Computed values

With DFT-r2SCAN, we obtain for wurtzite Al0.75Sc0.25N with 16.7% Y on the cation sublattice ((0001) film, 0% biaxial strain, one Al28Sc12Y8N48 SQS) (remark: not checked against measurements) a longitudinal sound speed along c at open circuit of 8.05 km/s. Calculations on wurtzite AlN with 8.33% Sb on the cation sublattice (0 GPa, Al44Sb4N48 quasirandom supercell, single configuration) with DFT-r2SCAN yield a longitudinal sound speed along c at open circuit of 9.74 km/s. Calculations on wz-AlN:Mg,V with 8.33% Mg and 4.17% V as percentages of all cation sites (0 GPa, Al42Mg4V2N48 quasirandom supercell, single configuration) with DFT (LDA) yield a longitudinal sound speed along c at open circuit of 10.31 km/s. With DFT-r2SCAN, we obtain for wz-GaN:Mg,Si with 8.33% Mg and 8.33% Si as percentages of all cation sites ((0001) film, 0% biaxial strain, one Ga40Mg4Si4N48 SQS) (remark: not checked against measurements) a longitudinal sound speed along c at open circuit of 8.24 km/s.